First-principles data

At the DFT-r2SCAN level, Cs2TiBr4I2 [C2/m] (on the lattice of Rb2TiBr4I2) shows an average distance from each atom to its closest neighbor of 2.860 Å and an average distance from the Cs site to its 12 nearest neighbors of 3.863 Å.
At the DFT-PBEsol level, CrV2CN2 [I4/mmm, No. 139] (on the lattice of CrNb2CN2) shows an average distance from each atom to its closest neighbor of 1.997 Å and an average distance from the V site to its 6 nearest neighbors of 2.191 Å.
According to DFT-HSE06, WO3 [P-421m] (+1.5% biaxial strain in the (110) plane, other dimensions held) has an average distance from each atom to its closest neighbor of 1.783 Å, a shortest O–neighbor distance in the first coordination shell of 1.755 Å and a maximum distance from O to its first-shell neighbors of 2.039 Å.
According to DFT-HSE06, Mg2Zn3Se2O3 [P1, No. 1] (on the lattice of Mg2Zn3S2O3) has an average distance from each atom to its closest neighbor of 2.043 Å and an average distance from the Se site to its 4 nearest neighbors of 2.429 Å.
At the DFT-r2SCAN level, CoNi3Sn2 [P-3m1, No. 164] (-3.6% biaxial strain in the (0001) plane, other dimensions held) shows an average distance from each atom to its closest neighbor of 2.453 Å, a shortest Sn–neighbor distance in the first coordination shell of 2.375 Å and a maximum distance from Sn to its first-shell neighbors of 2.768 Å.
At the DFT-PBEsol level, Fe5Pt4Ni [P4/mmm, No. 123] (+1.5% uniaxial strain along [001], other dimensions held) shows an average distance from each atom to its closest neighbor of 2.615 Å, a shortest Fe–neighbor distance in the first coordination shell of 2.512 Å and a maximum distance from Fe to its first-shell neighbors of 2.679 Å.
At the DFT-r2SCAN level, CoNiAl2 [P21/m] (on the lattice of CoNiSi2) shows an average distance from each atom to its closest neighbor of 2.322 Å and an average distance from the Al site to its 12 nearest neighbors of 2.533 Å.
At the DFT-r2SCAN level, PtCoO2 [R-3m] (+3.38% shear strain between [1-100] and [0001]) shows an average distance from each atom to its closest neighbor of 1.918 Å, a shortest O–neighbor distance in the first coordination shell of 1.891 Å and a maximum distance from O to its first-shell neighbors of 2.001 Å.